Crystal & Space group & Case & Functional & Remark & Result \\
\hline
VInO₄-III & - & ε_[100] = +0.8%, uniaxial & LDA & - & energy difference ΔE with respect to the unstrained lattice 0.377 meV/atom; axial stress under uniaxial loading (tensile positive) 1.153 GPa \\
SrMgAgSn2 & I-4m2 & -3% uniaxial strain along [001] & GGA-PBEsol & doubtful & energy difference ΔE with respect to the unstrained lattice 6.020 meV/atom \\
orthorhombic NiGe & - & -2% (001) biaxial strain & GGA-PBEsol & doubtful & energy difference ΔE with respect to the unstrained lattice 7.234 meV/atom \\
SnSiO₄ & Cmmm & +3% (010) biaxial strain & WC & - & energy difference ΔE with respect to the unstrained lattice 36.65 meV/atom; mean in-plane stress σ∥ (positive = tensile) 17.93 GPa \\
Sc₄Se₃SCl₄ & Fmm2 & +2% biaxial strain parallel to (001), zero out-of-plane strain & SevenNet-l3i5+D3(BJ) (machine-learned potential) & - & energy difference ΔE with respect to the unstrained lattice 7.158 meV/atom; mean in-plane stress σ∥ (positive = tensile) 2.291 GPa \\
B3 BeTe & - & +2.4% biaxial strain parallel to (110), zero out-of-plane strain & r2SCAN+D3(BJ) & - & energy difference ΔE with respect to the unstrained lattice 10.87 meV/atom; mean in-plane stress σ∥ (positive = tensile) 3.422 GPa \\
SbRh₃ & Pm3̄m & +1.2% (001) biaxial strain & PET-OMat-S (machine-learned potential) & - & energy difference ΔE with respect to the unstrained lattice 4.066 meV/atom; mean in-plane stress σ∥ (positive = tensile) 3.531 GPa \\
zircon-type ZrSiO₄ & - & +2% (110) biaxial strain & r2SCAN-L & - & energy difference ΔE with respect to the unstrained lattice 8.154 meV/atom; mean in-plane stress σ∥ (positive = tensile) 6.104 GPa \\
NaInSnF6 & P312 & -0.5% biaxial strain in the (0001) plane & GGA-PBEsol & - & energy difference ΔE with respect to the unstrained lattice 0.127 meV/atom; mean in-plane stress σ∥ (positive = tensile) -0.225 GPa \\
MgZnO2 & Cmmm & +0.75% biaxial strain in the (001) plane & PET-OMAD-S (machine-learned potential) & - & energy difference ΔE with respect to the unstrained lattice 0.539 meV/atom; mean in-plane stress σ∥ (positive = tensile) 0.935 GPa \\
BeO & F4̄3m & +1.5% (001) biaxial strain & GGA-PBEsol & - & energy difference ΔE with respect to the unstrained lattice 3.143 meV/atom; mean in-plane stress σ∥ (positive = tensile) 5.057 GPa \\
In₄PAsSb₂ & Pmm2 & -0.5% (001) biaxial strain & r²SCAN & - & energy difference ΔE with respect to the unstrained lattice 0.363 meV/atom; mean in-plane stress σ∥ (positive = tensile) -0.372 GPa \\